Crystal, Space group, Functional, Remark, ΔEf [eV/atom]
magnesium silicon phosphide, Pna21, PET-OMat-S (machine-learned potential), -, -0.43
ScBN2, Pmn21, MACE-MPA-0+D3(BJ) (machine-learned potential), -, -1.29
ordered W0.5Mo0.5S2, R3m, vdW-DF, doubtful: it includes the strain energy of another functional's geometry, -0.90
La2FeAlO6, Fm-3m, SCAN, doubtful: it includes the strain energy of another functional's geometry, -3.21
Sc4Ga3BN8, Pm, rev-vdW-DF2, doubtful: it includes the strain energy of another functional's geometry, -1.09
CoNiP2, P4/mmm, LDA, -, -0.17
GaAlO3, R3c, WC, doubtful: it includes the strain energy of another functional's geometry, -2.49
BaSrTi2O6, Fm-3m, GGA-PBEsol, -, -3.24
YVSe2Te2, P-6m2, PBE+D3(BJ), -, -0.71
L10 NiCu, -, revPBE, doubtful: it includes the strain energy of another functional's geometry, 0.10
WHf3Se2Te6, P3m1, rev-vdW-DF2, -, -0.58
CuSi2, I4/mcm, r²SCAN, -, 0.39
Y2InGaO6, P-6m2, MACE-MPA-0 (machine-learned potential), -, -2.79
VCo4Ni3Si4, Pm, GGA-PBEsol, -, -0.53
Ba2SrHf3O9, Cmmm, r²SCAN, doubtful: it includes the strain energy of another functional's geometry, -3.74
YInN2, R-3m, GGA-PBE, doubtful: it includes the strain energy of another functional's geometry, -0.74
ordered Ge0.5Si0.5O2, P-421m, GGA-PBE, -, -2.00
Sr2ZnOsO6, Fm-3m, GGA-PBEsol, -, -1.99
Rb2CoSi2O6, C2221, PBE+U, -, -2.64
LiMnBi2, P4/nmm, PET-OMat-S (machine-learned potential), not the ground state, 0.06
Na4AuBiS4, C2/m, PET-MAD-S 1.6 (machine-learned potential), -, -0.81
TaPt2S4Se2, P-3m1, PBE+D3(BJ), -, -0.61
In3AsSb2, P3m1, GGA-PBE, -, -0.15
MoSTe, P-3m1, SevenNet-0 (machine-learned potential), doubtful: it includes the strain energy of another functional's geometry, -0.54